Crystal	Symmetry	System	Functional	Remark	Result
orthorhombic RbMoO3(IO3) (rubidium molybdenyl iodate)	Pna2_1, #33	Pr_Rb center	r²SCAN with HSE06 band edges	further charges may be stable	N_unpaired (excluding 4f, q = 0) 2
trigonal yttrium oxysulfide	-	Gd_Y center	r²SCAN with HSE06 band edges	-	N_unpaired (excluding 4f, q = 0) 0.00; N_unpaired (excluding 4f, q = -1) 1